First-principles data

Rh2Co (C2/m), +0.75% uniaxial strain along [010]
functional: MACE-MPA-0 (machine-learned potential)
volume: 13.3 Å³ per atom

Lu3O4I (P4/mmm)
functional: SCAN
volume: 16.9 Å³ per atom

tetragonal ErIrSi3 (No. 107), -1.6% uniaxial strain parallel to [001]
functional: PBEsol
a: 4.160 Å
lattice constant c: 9.640 Å
crystal density: 8.835 g/cm³
mean distance to the closest neighbouring atom: 2.470 Å
smallest first-neighbour distance of iridium: 2.301 Å
longest center-to-vertex distance in the Ir coordination polyhedron: 2.345 Å

cubic Cs2PbHgCl6 (No. 225), -2.4% uniaxial strain parallel to [111]
functional: PBEsol
remark: doubtful
electron effective mass: 0.27 m₀